1. N vacancy with added F near the interface of SiO2 on the polar faces of GaN, d = 1.3 Å into GaN, interface 1: Ga-polar GaN(0001)/SiO2: HISS (remark: one site in one model; a metastable level in HSE06; its depth differs with its charge; the same calculation in HSE06 missed its lab check) transition level above valence band of GaN (+2/+1) 2.58 eV, transition level above valence band of GaN (+1/0) 2.47 eV
2. oxygen vacancy near the interface of (0001)-oriented GaN with Al2O3, 1.1 Å into amorphous Al2O3 from interface 2 (N face, (000-1), of GaN), site bonded to 3 Al: TASK (remark: one site in one model; one charge is only metastable; the glass itself may hold the carrier; the defect moves or rebonds away from this site; not converged with the cell's size; the same calculation in HSE06 missed its lab check) transition level above valence band of GaN (-1/-2) 3.79 eV